Computed values

BaCu$_{3}$ [R$\bar{3}$m]
functional: SOGGA11
density of states within about 0.2 eV of the Fermi level: 0.431 states/eV per atom

NaPbSeI [R3m]
functional: GGA-PBEsol
static dielectric constant: 16.9

Hf$_{4}$Se$_{3}$S$_{5}$ [P3m1]
functional: rVV10
lowest optical phonon at the zone centre (negative if imaginary): 53.70 cm⁻¹

IrRhZnAl [F$\bar{4}$3m], (110)-plane biaxial strain: -1.6%
functional: r²SCAN
remark: without LO-TO splitting
highest zone-center phonon: 343 cm-1

V$_{2}$BC [Amm2]
functional: MACE-MPA-0 (machine-learned potential)
remark: without LO-TO splitting
highest zone-center phonon: 489 cm-1

BeHgZnSe$_{3}$ [Imm2]
functional: r²SCAN
remark: without LO-TO splitting
highest zone-center phonon: 487 cm-1

V$_{4}$S$_{3}$O$_{3}$ [C2]
functional: BLYP
magnetic moment: 0.80 μB/atom

WAlSe$_{3}$S [Amm2]
functional: SOGGA
highest zone-centre vibration of the computed cell: 401.3 cm⁻¹